Simulation summary

| Compound | Symmetry | Case | Method | Remark | Result |
|---|---|---|---|---|---|
| hcp Ru Σ7 (21-30)[0001] symmetric tilt GB with Ag at the boundary | - | substitutional solute on the Ru site, 3.28 atoms nm⁻² | r2SCAN + Landauer transport | this method missed its lab check on pure metals' clean boundaries; may not be converged | increase in resistance-area product over the clean boundary 0.232 fΩ m²; area-normalized resistance 0.808 fΩ m²; mean electron reflectance 54.2 %; Landauer G/A 0.6708 ×10¹⁵ S/m² |
| monoclinic HfO₂ | P2₁/c, monoclinic | N substituting for O complexed with a H interstitial defect, O site with 4 Hf ligands, mean bond length 2.20 Å, net spin moment 1 μB when the charge is -1 and 0 μB when it is -2, metastable geometry at charge -1 | HSE06 | one charge is never the lowest (negative U); the pair isn't bound at some charges; the host also self-traps holes; such energies were too low in their lab check | vertical emission energy for radiative hole capture at charge state -2 1.18 eV; vertical excitation energy from the VBM to the defect level, initial charge state -1 4.86 eV |
| bare, unpassivated (110) RuAl | - | C atom (bonded to 2 H and 2 C) of intact adsorbed EtCOOH, areal coverage of 1.00 per square nanometer | r2SCAN ΔSCF on r2SCAN+rVV10 geometries | not checked against measurements | core-level C 1s binding-energy shift (relative to C bonded to 2 H and 2 C in gaseous EtCOOH, after adding the adsorbate-free surface's work function) -1.60 eV; initial-state part of the C 1s shift (relative to C bonded to 2 H and 2 C in gaseous EtCOOH, after adding the adsorbate-free surface's work function) 0.58 eV; final-state (screening) part of the C 1s shift (relative to C bonded to 2 H and 2 C in gaseous EtCOOH, after adding the adsorbate-free surface's work function) -2.18 eV |
| gaseous [Sr(OH)2]2 | - | - | PBE0-D3(BJ) | - | permanent dipole moment 9.03 D; orbital energy of the HOMO -6.00 eV; calculated E_LUMO − E_HOMO 4.68 eV; zero-point vibrational energy 128.2 kJ mol⁻¹; standard entropy S° at 298 K 448 J/(mol K); wavenumber of the strongest IR-active mode in the harmonic approximation 492 cm-1 |
| amorphous InGaZnO₄ with a low mass density of 5.24 g cm⁻³ | - | O atom (bonded to 1 In and 2 Ga; 2.70 Å from the defect) at an O vacancy holding one H (charge -1; as H on metal; the missing O was bonded to 1 In, 1 Ga and 1 Zn; nearest metals Zn at 1.6 Å, Ga at 2.1 Å, In at 2.7 Å, In at 3.6 Å and In at 3.7 Å) | r2SCAN | not checked against measurements; a learned potential made the glass; metals trap two of the electrons, and in HSE06 such forms are almost never as stable as charge +1; includes a lasting rearrangement of the glass; without the cell's charged background, about 0.2 eV higher per unit of positive charge; with the core hole its sign may differ | initial-state chemical shift of the O 1s binding energy from its mean in the defect-free film 0.73 eV; initial-state ΔBE(O 1s) vs. the same atom without the defect -0.12 eV |
| gaseous ZrCl(OH)⁺ | - | doublet, cation of: chloro(hydroxo)zirconium | ωB97X-D3(BJ) | - | stockholder (Hirshfeld) charge on Zr 1.13 e; stockholder (Hirshfeld) charge on Cl -0.07 e; hydroxo ligand Hirshfeld charge q(OH) -0.06 e; Hirshfeld spin population on the Zr atom 0.98; Hirshfeld spin population on the Cl atom 0.01; Hirshfeld ρs(OH ligand) 0.01 |
| 180° domain wall on (100) in polar orthorhombic (Pca21) ZrO₂ | - | same tetragonal pattern in both domains, half-unit-cell polar-layer offset, 0% strain along a and -3% along b, both perpendicular to the polarization | PBEsol | not checked against measurements | wall energy 472.9 mJ/m²; ΔP across the wall (O staying in its cation tetrahedron) 121.6 μC/cm2 |
| aqueous cleavage of the Si-O bond of Si(CH3)3-OSiH3 (a cluster model of a low-k organosilicate) by HO2⁻ (keeping its O-O bond) | - | associative pathway, 3 additional explicit waters, etchant concentration 1 mol/L | ωB97M-V/SMD//B3LYP-D4 | this method missed its lab check | ΔE_elec of the reactant complex vs. separated reactants -30.0 kJ mol⁻¹; electronic energy of the Si–O bond-forming first transition state with respect to the separated reactants -4.8 kJ mol⁻¹; electronic energy change on forming the intermediate adduct from the isolated reactants -16.0 kJ mol⁻¹; ΔE(TS2, Si–O cleavage) relative to separated reactants -6.0 kJ mol⁻¹; electronic energy ΔE of the product complex referenced to the free reactants -45.8 kJ mol⁻¹ |